DFT results

[DFT-r2SCAN] ThNiCuGe2 in #129: magnetic moment = 0.00 μ_B/atom
[DFT-r2SCAN] TaNiGe in Pnma: magnetic moment = 0.00 μ_B/atom
[rev-vdW-DF2] La2BiI2 in #164: magnetic moment = 0.00 μ_B/atom
[DFT-r2SCAN] ZnAl3As4 in #186: magnetic moment = 0.00 μ_B/atom
[DFT-PBEsol] NbPt5P in P4/mmm: magnetic moment = 0.00 μ_B/atom
[DFT-r2SCAN] OsN2 in #58: magnetic moment = 0.00 μ_B/atom
[r²SCAN+rVV10] CoAuO2 in #166: magnetic moment = 0.00 μ_B/atom
[BEEF-vdW] Si2O3Cl2 in #150: magnetic moment = 0.00 μ_B/atom
[DFT-r2SCAN] CdBe15S16 in #217: magnetic moment = 0.00 μ_B/atom
[DFT-r2SCAN] CsPt4Al4 in I4/m: magnetic moment = 0.00 μ_B/atom
[DFT-r2SCAN] NdCuO2 in P63/mmc (remark: 4f moments left out): magnetic moment = 0.00 μ_B/atom
[DFT-r2SCAN] Na2ErCl4F in #71 (remark: 4f moments left out): magnetic moment = 0.00 μ_B/atom